DFT results

cubic Ag (space group Fm3̄m, No. 225), bismuth replacing silver at the intrinsic stacking fault on the (111) plane / r2SCAN (VASP) / relaxation volume at a bulk-like site far from the fault plane: 13.0 Å³
am-SiO₂ with a surface OH concentration of 4.1 per nm², adsorbed product of the step O-H* + O-GaEt2* → (O)2GaEt* + C2H6 (earlier: GaEt3 binds at O-H and loses Et as C2H6), coverage 0.69 per nm² / r2SCAN on r2SCAN+rVV10 geometries (remark: one small patch, and a learned potential made the glass; the surface is metastable, as it has a lower form; the product may have lower forms) / vacuum level with the adsorbate relative to that of the adsorbate-free surface: -0.28 eV
ethanol/Mo(110) adsorption system with a clean substrate surface, coverage 0.89 per nm², intact / vdW-DF2 / min. d(O–Mo), adsorbate O to surface Mo: 2.50 angstrom
clean cubic TaN(100) in a distorted geometry, surface Ta atom (bonded to 5 N, and to Cl of the adsorbate; level with the adsorbate-free surface's top heavy atom) beside reacted Cl2 (split into 2 × Cl (on Ta)), coverage 0.65 per nm² / r2SCAN+rVV10 (remark: the thin slab distorts; the surface is metastable, as it has a lower form; other products may be lower) / minimum Ta–N bond length: 1.96 angstrom / Ta-N bond length (max): 2.77 angstrom / Ta–Cl bond length to the adsorbate: 2.35 angstrom
P21/c monoclinic phase of HfO₂ with Sr dopants at 3.12% of cation sites and charge-neutralizing O vacancies at 1.56% of sites, clamped to the polar phase's (001) plane at -1% biaxial strain, in its own lowest orientation, one quasi-random Hf31SrO63 cell / DFT-r2SCAN (remark: not checked against measurements) / average low-frequency dielectric constant at constant strain: 17.3 / clamped out-of-plane static dielectric constant with the long axis normal to the film and the 2-fold axis in-plane: 15.0 / direction-averaged optical permittivity: 4.53 / lowest principal static dielectric constant at constant strain: 14.6 / intermediate principal value of the clamped static dielectric tensor: 18.6 / largest principal low-frequency dielectric constant, clamped (fixed strain): 18.9
H/Si(111) (1 ML, one H on each top Si), C atom (in C2H5O2; bonded to H, 2 O and C) of reacted acetic acid (turned into C2H5O2 (with H from the slab, on Si)), coverage 0.87 per nm² / r2SCAN+rVV10 (remark: other products may be lower) / length of the C–H bond: 1.10 angstrom / minimum C–O bond length: 1.41 angstrom / C-O bond length (max): 1.42 angstrom / C-C bond distance: 1.51 angstrom / height above the topmost non-hydrogen atom of the adsorbate-free surface: 2.6 angstrom
otherwise clean (2×1)-Si(001) with a lone P atom right below the active site, reaction SiH2Cl* → SiH2* + Cl* (decomposition of an adsorbed fragment; the group's Cl moves to a surface Si atom that is three or more bonds from its site, and its Si atom bonds to a surface Si atom that is two bonds from its site) at the two atoms of one dimer (Si-SiH2Cl and Si-Cl), 2.36 nm² cell / rev-vdW-DF2//r2SCAN+rVV10 (remark: not checked against measurements; a state with two lone dangling bonds may have a lower, spin-polarized form; its electronic state is in doubt) / net energy change on reaction, ΔE: -0.62 eV
unimolecular decomposition of Si(CF₃)Cl(g) to Si(CF₃)(g) and Cl(g) / PBE0-D3(BJ)//ωB97X-D3(BJ) (remark: not checked against measurements) / BDE at 0 K: 4.44 eV
an isolated pair of neutral N and Mo atoms, lowest electronic state found, spin-unrestricted / scalar-relativistic LDA (remark: unlike r2SCAN's) / twice the total spin projection (2S_z) at 0.9 Å: 1
CCHCH₂O adsorbed on the Pt(111) surface / RPBE//rev-vdW-DF2 (remark: the same calculation in rev-vdW-DF2 missed its lab check) / energy of formation from CH₄(g), H₂O(g) and H₂(g): 5.23 eV
unimolecular decomposition of CF₃OO(g) to CF₃O(g) and O(g), parent molecule: trifluoromethylperoxyl radical / CCSD(T)//ωB97X-D3(BJ) (remark: not checked against measurements) / BDE at 0 K: 2.53 eV
β-phase Ga₂O₃(010) surface after hydroxylation, with areal densities of 5.8 nm⁻² for terminal OH and 5.8 nm⁻² for bridging OH, reaction O-H* + O-Sn(NMe2)3* → (O)2Sn(NMe2)2* + HNMe2 (later ligand exchange; following O-H* + Sn(NMe2)4 → O-Sn(NMe2)3* + HNMe2; the grafted Sn is bonded to one O and one OH of the surface), 1.37 nm² cell / transition-state theory on RPBE//r2SCAN+rVV10 (remark: r2SCAN+rVV10 missed its lab check on barriers; a higher saddle may lie on the way; the products lie above the transition state) / common logarithm of the rate constant in s⁻¹ for going from the path's initial state over the barrier at 100 °C: 10.4 / common logarithm of the rate constant in s⁻¹ for going from the path's initial state over the barrier at 200 °C: 10.8 / common logarithm of the rate constant in s⁻¹ for going from the path's initial state over the barrier at 300 °C: 11.1 / common logarithm of the rate constant in s⁻¹ for going from the path's initial state over the barrier at 400 °C: 11.3
hydroxylated (0001) slab of hexagonal La₂O₃ bearing 10.0 OH per square nanometer of surface, reaction O-H* + AlMe2Cl → O-AlMeCl* + CH4 (first ligand exchange), 1.20 nm² cell / r2SCAN+rVV10 / change in activation energy on including ZPE, with the adsorbed state as the initial state: -0.07 eV / ΔE_ZPE of the TS with respect to the separated reactants: -0.01 eV / zero-point energy correction to the adsorption energy before reaction: 0.06 eV / zero-point correction to ΔE_rxn, from the separated reactants to the separated products: 0.06 eV
amorphous indium gallium oxide with an atomic In:Ga ratio of 1:5, In atom (neighbours O at 2.14, 2.16, 2.18, 2.20 and 2.25 Å; nearest metal Ga at 2.96 Å; 2.13 Å from the defect) with the most spin in its sphere at an O vacancy (charge +1; the missing O was bonded to 1 In and 2 Ga; nearest metals Ga at 2.1 Å, In at 2.1 Å, Ga at 2.6 Å, Ga at 2.9 Å and Ga at 3.4 Å) / HSE06 on r2SCAN geometries (remark: a learned potential made the glass; it may ionize in a larger cell; this form is never the stable one in HSE06) / site-projected s spin magnetisation (PAW sphere): 0.111 electrons / p contribution to the atom's net spin in its projector augmented-wave (PAW) sphere: 0.040 electrons / atomic d spin population ρ_d within the PAW radius: 0.006 electrons
unimolecular decomposition of S₂F₂(g) to SSF(g) and F(g), parent molecule: disulfur difluoride / CCSD(T)//ωB97X-D3(BJ) (remark: not checked against measurements) / BDE at 0 K: 3.10 eV
otherwise clean Si0.5Ge0.5(001)-2×1, strained to the lattice of Si (−2.0%), reaction SiH2CH3* → SiH(CH3)* + H* (decomposition of an adsorbed fragment; the group's H moves to a surface Si atom that is three or more bonds from its site, and its Si atom bonds to a surface Ge atom that is two bonds from its site) at the two atoms of one dimer (Si-SiH2CH3 and Si-H), 2.36 nm² cell / rev-vdW-DF2//r2SCAN+rVV10 (remark: not checked against measurements; a state with two lone dangling bonds may have a lower, spin-polarized form; one random arrangement of the alloy) / net energy change on reaction, ΔE: 0.13 eV
a C dangling bond (backed by three Si) near the interface of SiO2 on 4H-SiC(11-20), 0.9 Å into the 4H-SiC from interface 2 / TASK (remark: one site in one model; one charge is only metastable; the same calculation in HSE06 failed its lab check) / (+1/0) charge transition level above the VBM of 4H-SiC: -0.24 eV
the gas-phase dissociative ionization e⁻ + AgCl(NH3) → Ag(NH3) + Cl⁺ + 2 e⁻ / ωB97M-V//ωB97X-D3(BJ) (remark: not checked against measurements) / minimum energy thermochemically required for the reaction at 0 K: 17.27 eV
amorphous In-Ga-Zn oxide (In:Ga:Zn = 2:1:1), O atom (bonded to 3 In and 1 Ga; 3.90 Å from the defect) at interstitial H (charge -1; as H on metal; nearest metals In at 1.8 Å, Ga at 2.6 Å, Zn at 2.7 Å, Zn at 2.7 Å and In at 2.7 Å) / HSE06 on r2SCAN geometries (remark: such values missed their lab check; a learned potential made the glass; usually not the lowest form at this charge; includes a lasting rearrangement of the glass) / ¹⁷O quadrupole coupling constant (C_Q): 2.72 MHz
dissociative electron capture by gaseous BCl₂(OH₂) to form the BCl₂⁻ anion and neutral H₂O / B2GP-PLYP-D3(BJ)//ωB97X-D3(BJ) (remark: not checked against measurements) / minimum energy thermochemically required for the reaction at 0 K: -0.95 eV
ZrO₂, polar orthorhombic phase (Pca21), (001) film at -3% biaxial strain, uniform polarization reversal through the tetragonal structure / HSE06 on r2SCAN+rVV10 geometries (remark: not checked against measurements) / transition-state energy for polarization switching, relative to the initial polar state: 43.9 meV per formula unit
C54 TiSi₂ (space group Fddd, No. 70), migration of the helium interstitial, path: the lowest for long-range travel / RPBE (remark: a rival form or path lies close; not checked against measurements) / activation volume for migration (positive when the barrier increases with pressure): 1.4 Å³ / ∂E_m/∂ε_biax in the (001) plane, tensile strain positive: -27 meV/% / dE_m/dε (uniaxial stress ∥ [100], tensile ε > 0): -30 meV/%
the aqueous oxidation of the Si-B bond of SiH2(OH)-BH3⁻ (a cluster model of boron-doped silicon) by HO2⁻, 3 further explicit waters, etchant at 1 mol/L, one-step oxidation / ωB97M-V/SMD//B3LYP-D4 (remark: this method missed its lab check; continuum solvation is poor at so high a charge) / free energy of activation ΔG_act (25 °C, max. rise from reactants or any prior minimum): 87.8 kJ mol⁻¹ / lg(k/s⁻¹) per bond from Eyring theory at 25 °C and c(etchant) = 1 mol/L: -2.6 / log_10 of the per-bond second-order Eyring rate constant (M⁻¹ s⁻¹) at 25 °C in the dilute limit: -2.6
O-vacancy defect near the interface of an amorphous Al₂O₃ film on amorphous InGa₃Zn₂O₈, 0.4 Å into the amorphous Al2O3 from interface 2, total charge +2, reaction: H in the O vacancy + H on a nearby anion → the vacancy + H2 / DFT-HSE06 (remark: one path at one site in one model; the H2 is bound to the site; an end point may not be fully relaxed; the end is hardly a minimum; more than one step, with one saddle converged; not checked against measurements) / reverse activation energy: 0.00 eV